DFT results

amorphous In-Ga mixed oxide with a molar In-to-Ga ratio of 1:1, Ga atom (bonded to 4 O; 3.58 Å from the defect) at an O vacancy holding one H (charge +1; as H on metal; the missing O was bonded to 1 In and 2 Ga; nearest metals Ga at 1.7 Å, In at 2.2 Å, Ga at 2.8 Å, In at 3.4 Å and Ga at 3.6 Å)
functional: LAK on r2SCAN geometries
remark: such values missed their lab check; a learned potential made the glass; includes a lasting rearrangement of the glass
⁷¹Ga QCC (C_Q): -13.9 MHz